Simulation summary

When AgLi<sub>3</sub>H<sub>8</sub>N<sub>4</sub> (I-4, #82) (+3% biaxial strain in the (001) plane, other dimensions held) is calculated with revTPSS, the m<sub>e</sub>* is 0.51 m_e.
When delta-MoN (P63mc) (+2% uniaxial strain along [0001], other dimensions held) is calculated with PBE (remark: doubtful), the elastic strain energy is 8.572 meV/atom.